tetragonal Co$_{2}$Ni (space group I4$_{1}$/amd); DFT-r2SCAN; electronic density of states near the Fermi level (within about 0.4 eV): 0.865 states/eV per atom; spin polarisation in the vicinity of the Fermi level: -68.87 %; largest single-site spin moment (m$_{max}$): 1.994 Bohr magnetons
MgPb7Se8 (space group P-1), Sn substituting for Pb (site 3 of 4), 1 in 14; DFT-r2SCAN; a: 4.297 Å; unit cell dimension b: 7.484 Å; c lattice constant: 14.27 Å; average distance from the dopant site to its 6 nearest neighbors: 3.010 Å; ΔV/V (per-atom volumes): -0.521 %
monoclinic Ga$_{3}$AlP$_{2}$NAs (space group Pm); DFT-r2SCAN; polycrystalline shear modulus in the Voigt-Reuss-Hill approximation: 56.59 GPa; VRH Young's modulus: 141.9 GPa; excess enthalpy over a mechanical mixture of Pm Ga$_{3}$AlP$_{3}$As and Pm Ga$_{3}$AlN$_{3}$As: 114.3 meV/atom; VRH Poisson's ratio: 0.254; calculated Vickers hardness (empirical relation): 8.545 GPa; polycrystalline longitudinal elastic wave velocity v$_{l}$: 6.263 km s⁻¹
Ga2Al2AsSb3 (space group Pm), neutral Ga vacancy (site 2 of 4), 32-atom cell, from the pure elements; DFT-r2SCAN (remark: doubtful); E$_{f}$: 2.5 eV
BaVAsO6 (space group P312), (11-20) surface, 7.5 Å film; DFT-HSE06; computed smallest direct gap: 3.271 eV
SrMg2F6 (space group P-31m), (10-11) surface, 13.6 Å film; DFT-PBEsol; CBM depth below vacuum: 1.8 eV
trigonal Sn$_{2}$Ge$_{9}$Si (space group P3m1); optB88-vdW; computed gap between the highest occupied and lowest unoccupied levels: 0.000 eV
orthorhombic K$_{2}$Au$_{4}$AsPSe$_{8}$ (space group P222); SevenNet-l3i5 (machine-learned potential) (remark: doubtful: it relaxed to a cell whose proportions differ from the given one's by over 8%); Γ-point frequency of the computational cell's topmost phonon branch: 352.7 cm⁻¹
cubic NaLuPd$_{6}$O$_{8}$ (space group Pm-3), neutral O self-interstitial ($\mathrm{O_{i}}$), 32-atom cell, μ$_{i}$ = μ$_{i}$(pure element); r²SCAN+D3(BJ)-ATM; E$_{f}$: 2.5 eV
tetragonal HfPdIn$_{2}$ (space group P4/mmm), Zn incorporated on the In sublattice (ZnIn), 1 out of 16; DFT-r2SCAN; substitution energy: 0.3 eV
orthorhombic AgBC$_{4}$P$_{2}$N$_{2}$ (space group Cmm2); PBEsol+D3(BJ); hole effective mass (harmonic mean over directions): 1.854 m_0
BaSrGe3 (space group C2/c), Al substituting for Ge (site 2 of 3), 1 in 18; DFT-r2SCAN; a: 4.971 Å; unit cell dimension b: 26.96 Å; c lattice constant: 4.226 Å; average distance from the dopant site to its 3 nearest neighbors: 2.498 Å; ΔV/V (per-atom volumes): -1.167 %
BaV2CoO8 (space group P-3), (10-10) surface, 13.4 Å film; HISS; magnetic moment per atom: 0.1 μB per atom
hexagonal Sc$_{2}$SbTe(11-20) (space group P6$_{3}$/mmc), 8.2 Å thin film; DFT-r2SCAN; vacuum work function: 3.9 eV
NbWAl6 (space group C2/m), neutral Al vacancy (next to 8 Al, 2 Nb and 2 W), 24-atom cell; DFT-r2SCAN; average outward displacement of the defect's nearest neighbors: -0.029 Å; maximum host-atom displacement Δr$_{max}$: 0.100 Å
monoclinic ordered Sn$_{0.5}$Ge$_{0.5}$Se (space group P2$_{1}$/c), 2D sheet, 1 ML; HISS; computed band gap: 2.0 eV
B3Si (space group Imma), neutral B interstitial, 32-atom cell, B-rich; AM05 (remark: doubtful: it includes the strain energy of another functional's geometry); E$_{f}$: 3.5 eV
full-Heusler MgPd$_{2}$Sb; WC; electronic density of states near the Fermi level (within about 0.2 eV): 0.330 states/eV per atom; mean magnitude of the group velocity on the Fermi surface: 7.702 10⁵ m/s
PtTe (space group P42/mmc), (101) surface, 10.2 Å film; optB88-vdW (remark: doubtful); electronic density of states near the Fermi level (within about 0.2 eV): 0.163 states/eV per atom
hexagonal LaAg$_{3}$Zn$_{2}$(10-10) (space group P6$_{3}$/mmc), 3.9 Å thin film; DFT-PBEsol; vacuum work function: 3.9 eV
monoclinic MnCu$_{2}$Zn$_{6}$(0 1 0) (space group C2/m), 3.8 Å thin film; HSE12 (remark: not the ground state); electronic density of states near the Fermi level (within about 0.2 eV): 0.306 states/eV per atom; largest single-site spin moment (m$_{max}$): 4.387 Bohr magnetons
LaBSiO5 (space group P31), neutral Si interstitial, 24-atom cell; DFT-r2SCAN; maximum host-atom displacement Δr$_{max}$: 1.497 Å
RuGaF6 (space group R-3), neutral Li interstitial, 32-atom cell; HLE16; net spin magnetic moment per cell: 2.999 Bohr magnetons; largest single-site spin moment (m$_{max}$): 0.716 Bohr magnetons
beta-PtO2 (space group Pnnm), (100) surface, 8.9 Å film; DFT-PBEsol; vacuum work function: 6.7 eV
monoclinic RhAg$_{2}$F$_{8}$(0 0 1) (space group C2/m), 8.7 Å thin film; DFT-PBEsol; average distance from each atom to its closest neighbor: 1.955 Å; height difference between the highest and lowest nuclei in the film: 7.412 Å; closest atom–atom distance: 1.880 Å
cubic double perovskite Sr$_{2}$AlTaO$_{6}$, Ba incorporated on the Sr sublattice (BaSr), 1 out of 8; DFT-r2SCAN; substitution energy: 0.4 eV
tetragonal ordered LaCoGe$_{0.5}$Si$_{0.5}$ (space group P4mm), As incorporated on the Ge sublattice (AsGe), 1 out of 4; PBEsol+DMFT; highest long-lived on-site d-electron moment in the paramagnetic (PM) phase: 0.389 Bohr magnetons; largest instantaneous d-shell magnetic moment: 1.438 Bohr magnetons
hexagonal LuTeH(11-20) (space group P-6m2), 9.6 Å thin film; DFT-HSE06; computed band gap: 2.1 eV
tetragonal ordered Hf$_{1.5}$Zr$_{0.5}$Rh(1 1 0) (space group P4/mmm), 4.6 Å thin film; r²SCAN+D3(BJ)+SOC; vacuum work function: 3.9 eV
rhombohedral CoNi$_{3}$(11-20) (space group R-3m), 7.3 Å thin film; DFT-PBEsol; vacuum work function: 4.5 eV
cubic Y$_{4}$O (space group Pm-3m); DFT-HSE06; electronic density of states near the Fermi level (within about 0.4 eV): 1.049 states/eV per atom
rhombohedral La$_{2}$YSc(11-20) (space group R3m), 3.5 Å thin film; DFT-PBEsol; electronic density of states near the Fermi level (within about 0.2 eV): 2.566 states/eV per atom